Relaxed structures from a DFT study of a free-standing 0.72 nm thick (110) film of ScAl (Pm-3m); 3 atomic layers

They can include metastable forms, forms that only their symmetry keeps from distorting, and reference structures, such as a clean host or a free molecule. Many lattices were held, and may come from another functional.

A film (3 Al and 3 Sc atoms), relaxed in PBEsol:
6
Lattice="3.3735 0 0 0 4.7708 0 0 0 19.8" pbc="T T F"
Sc 1.687 0 7.477
Al 0 2.385 7.519
Al 0 0 9.9
Sc 1.687 2.385 9.9
Sc 1.687 0 12.323
Al 0 2.385 12.281

A film (3 Al and 3 Sc atoms), relaxed in r2SCAN:
6
Lattice="3.3735 0 0 0 4.7708 0 0 0 19.8" pbc="T T F"
Sc 1.687 0 7.431
Al 0 2.385 7.489
Al 0 0 9.9
Sc 1.687 2.385 9.9
Al 0 2.385 12.311
Sc 1.687 0 12.369
